Simulation summary

Formula & Symmetry & System & Theory & Density of electronic states g(E) within roughly 0.4 eV on either side of the Fermi level [states/eV per atom] \\
\hline
intermetallic Ca2CoIn8 & P4/mmm & neutral indium-site vacancy (site 1 of 3), cell size N_atoms = 33 & HSE06 & 0.383 \\